Calculated properties

| Compound | Symmetry | System | Theory | Root-mean-square displacement of O along one axis at 298 K by r2SCAN [Å] |
|---|---|---|---|---|
| Y4In2O | I4/mmm | element: O | r²SCAN, harmonic | 0.255 |